Simulation summary

* O vacancy–SH complex near the amorphous SiO2/amorphous InGaZnO4 interface (model 2), a-InGaZnO4 side of interface 1, d = 0.5 Å: HSE06 hybrid DFT (remark: one site in one model; the passivant doesn't stay bonded at the defect) net spin magnetic moment in charge state +1 0.00 μB
* C dangling bond back-bonded to three Si atoms near the SiO2/4H-SiC(1-100) interface, distance 1.4 Å from interface 2 into 4H-SiC: HSE06 hybrid DFT (remark: one site in one model) net spin magnetic moment in charge state -1 0.00 μB, shortest bond length of the C atom, to Si, charge state -1 1.793 Å, intrinsic atomic orbital (IAO) partial charge of C in charge state -1 -1.20 e